Calculated properties

Calculations on an unsupported (001) nanosheet comprising 6 cationic layers of t-ZrO<sub>2</sub> (P42/nmc) (hkl in the 3.6 × 3.6 × 5.2 Å cell setting, 3 H<sub>2</sub>O/26 Å² adsorbed on each face) with r²SCAN+rVV10 (remark: not checked against measurements; the film left that phase as it relaxed, and what it became depends on the search; some molecules are loosely bound and turn easily; sensitive to the arrangement of H) yield a d_1,2 (cation layers numbered from the higher-E<sub>vac</sub> surface) of 2.689 Å, a d_2,3 (cation layers numbered from the higher-E<sub>vac</sub> surface) of 2.682 Å, a d_3,4 (cation layers numbered from the higher-E<sub>vac</sub> surface) of 2.665 Å, a d_4,5 (cation layers numbered from the higher-E<sub>vac</sub> surface) of 2.639 Å and a d_5,6 (cation layers numbered from the higher-E<sub>vac</sub> surface) of 2.654 Å.
Calculations on a free-standing (-101) film of 4 cation layers cut from monoclinic (P21/c) Hf0.5Zr0.5O2 (Hf and Zr in alternate planes, bare) with r²SCAN+rVV10 (remark: not checked against measurements; the film left that phase as it relaxed, and what it became depends on the search) yield an out-of-plane distance between metal-ion layers 1 and 2, numbered from each free surface and averaged over the two of 1.794 Å and an out-of-plane distance between metal-ion layers 2 and 3, numbered from each free surface and averaged over the two of 1.640 Å.
With r²SCAN+rVV10, we obtain for an unsupported (112) nanosheet comprising 8 cationic layers of t-HfO<sub>2</sub> (P42/nmc) (hkl in the 3.6 × 3.6 × 5.2 Å cell setting, 2 H<sub>2</sub>O/36 Å² adsorbed on each face) (remark: not checked against measurements; it may have no barrier to the lower form; only metastable) an out-of-plane distance between metal-ion layers 1 and 2, numbered from each free surface and averaged over the two of 1.667 Å, an out-of-plane distance between metal-ion layers 2 and 3, numbered from each free surface and averaged over the two of 1.865 Å, an out-of-plane distance between metal-ion layers 3 and 4, numbered from each free surface and averaged over the two of 1.799 Å and an out-of-plane distance between metal-ion layers 4 and 5, numbered from each free surface and averaged over the two of 1.805 Å.